{"compound": "Li3Ag3Sn2", "space_group": "Pmm2, no. 25", "system": "V_Sn⁰ (site 1 of 2), under -1% of biaxial strain in the (001) plane (on the ordered crystal's own axes), 32-atom cell", "method": "optB88-vdW", "density of states within about 0.4 eV of the Fermi level [states/eV per atom]": 0.286}
{"compound": "TiIrO4", "space_group": "P21/c", "system": "(010) surface, 4.8 Å film", "method": "PBE", "surface energy [J/m²]": 1.27}
{"compound": "face-centered cubic cadmium", "system": "(111) surface, 7.6 Å film", "experiment": "Cd (phase not stated): mean surface energy = 0.67 J/m² (573 K)", "method": "PBEsol", "remark": "doubtful", "surface energy [J/m²]": 0.48}
{"compound": "Ga2Al2GeO8", "space_group": "C2/m, no. 12", "method": "SevenNet-l3i5 (machine-learned potential)", "energy of formation [eV per atom]": -2.26}
{"compound": "rubidium auride (RbAu)", "space_group": "Pm-3m, no. 221", "system": "(110) surface, 8.9 Å film", "method": "MACE-MPA-0 (machine-learned potential)", "surface energy [J/m²]": 0.18}
{"compound": "Zr4Nb2CN5", "space_group": "P2/m, no. 10", "system": "close pair", "method": "rSCAN", "density of states within about 0.4 eV of the Fermi level [states/eV per atom]": 0.331}
{"compound": "Ba2ZrTiO6", "space_group": "Amm2, no. 38", "system": "Ga_Ti, 1 in 4", "method": "PBE", "substitution energy [eV]": 5.98}
{"compound": "hafnium oxide (HfO2)", "system": "(001)-oriented film, about 10 Å thick", "method": "PBE", "ionization potential [eV]": 7.38}